Computed values

According to r2SCAN+SOC, Nb substituting for Zr in HfZrSbAs (space group P63mc) (1 in 8) (remark: doubtful: it includes the strain energy of another functional's geometry) has a ΔE_sub of 1.6 eV.